First-principles data

According to rSCAN, Mg2CdY3PtCu2 (space group Amm2) has a mean density of states in a window of roughly ±0.4 eV centred on E_F of 0.806 states/eV per atom.
At the r²SCAN+SOC level, Bi on the Te site (Bi_Te) (site 2 of 3) in barium gallium telluride (Ba2GaTe4) (space group P21/m) (substituted fraction x = 1/16) (remark: doubtful: the k-mesh, or the interpolation on it, may be too coarse) shows a mean density of states in a window of roughly ±0.4 eV centred on E_F of 0.150 states/eV per atom.
At the r2SCAN meta-GGA level, the Mo-Cr compound Mo2Cr (space group P-3m1) shows a mean density of states in a window of roughly ±0.4 eV centred on E_F of 0.705 states/eV per atom.
According to DFT (PBEsol), Fe on the Al site (Fe_Al) (6-fold site) in Pt-Al compound Pt2Al3 (space group P-3m1) (substituted fraction x = 1/18) has a mean density of states in a window of roughly ±0.4 eV centred on E_F of 0.286 states/eV per atom, a near-E_F spin polarization of -23.94 %, a total magnetic moment per cell of 3.471 μ_B and a maximum local spin moment of 3.042 μ_B.
According to DFT (PBEsol), the Sc-Fe-Ir compound Sc2Fe3Ir (space group P63/mmc) (remark: doubtful) has a mean density of states in a window of roughly ±0.4 eV centred on E_F of 0.926 states/eV per atom and a maximum local spin moment of 1.387 μ_B.
At the HSE06 hybrid DFT level, Li on the Si site (Li_Si) in C40 TaSi2 (space group P6422) (16.7% Li-doped) shows a mean density of states in a window of roughly ±0.4 eV centred on E_F of 0.385 states/eV per atom.
According to HSE06 hybrid DFT, titanium molybdenum silicide (Ti2MoSi2) (space group P4/mbm) has a mean density of states in a window of roughly ±0.4 eV centred on E_F of 0.325 states/eV per atom.
At the HISS level, the Ta-Ti-Co-Al compound TaTiCo4Al10 (space group C2/m) shows a mean density of states in a window of roughly ±0.4 eV centred on E_F of 0.311 states/eV per atom.
At the HSE06 hybrid DFT level, Ti substituting for Sc in rock-salt ScSe (space group Fm-3m) (1 in 16) shows a mean density of states in a window of roughly ±0.4 eV centred on E_F of 0.470 states/eV per atom and a near-E_F spin polarization of -6.70 %.
At the DFT (PBEsol) level, the La-Ag-Zn-Cu compound La10Ag8ZnCu (space group I4/mmm) shows a mean density of states in a window of roughly ±0.4 eV centred on E_F of 1.065 states/eV per atom, a largest normal-mode wavenumber at the simulation cell's Brillouin-zone center of 137.0 cm^-1 and an excess enthalpy over a mechanical mixture of P4/mmm La5Ag4Cu and P4/mmm La5Ag4Zn of 3.624 meV atom⁻¹.
According to DFT (PBEsol), Ni on the Cu site (Ni_Cu) in Co-Cu-Sn compound CoCuSn4 (space group P4/mmm) (substituted fraction x = 1/4) has a mean density of states in a window of roughly ±0.4 eV centred on E_F of 0.454 states/eV per atom.
According to DFT (PBEsol), hafnium cobalt antimonide (Hf5Co2Sb) (space group Fmmm) (remark: doubtful: it relaxed to a cell whose proportions differ from the given one's by over 8%) has a mean density of states in a window of roughly ±0.4 eV centred on E_F of 1.064 states/eV per atom.
At the r2SCAN meta-GGA level, Si substituting for As (site 1 of 2) in SrLaAs2O8 (space group I-4) (1 in 4) shows a mean density of states in a window of roughly ±0.4 eV centred on E_F of 0.729 states/eV per atom.
At the r2SCAN meta-GGA level, the Ba-Pt-Pd compound Ba8Pt3Pd2 (space group C2/m) shows a mean density of states in a window of roughly ±0.4 eV centred on E_F of 0.515 states/eV per atom.
According to r2SCAN meta-GGA, Ba2YSnO6 (space group Fm-3m) has a mean density of states in a window of roughly ±0.4 eV centred on E_F of 0.775 states/eV per atom.
According to r²SCAN+SOC, a neutral vacancy on the Si sublattice (V_Si) (next to 3 Ge and 1 Si) in Sn5Ge4Si3 (space group Cm) (36-atom simulation cell) has a mean density of states in a window of roughly ±0.4 eV centred on E_F of 0.155 states/eV per atom.